Simulation summary

the study of adsorption in HSE06 (starting from r²SCAN's structures) predicts that the (100) surface plane of W7Ti (P4/mmm, #123) has a hydrogen adsorption energy calculated with the HSE06 hybrid functional of -1.16 eV.
r²SCAN+rVV10 gives InGa2O4F (R3m) a mass density of 5.75 g/cm3 and a crystal binding energy relative to isolated atoms of 4.59 eV per atom.
DFT (r2SCAN) gives MgBa2PoO6 (Fm-3m, #225) a bulk modulus B0 of 116 GPa.
DFT (r2SCAN) gives LiNiSn (P63/mmc) a shear modulus of elasticity of 36 GPa and a Young modulus of 96 GPa.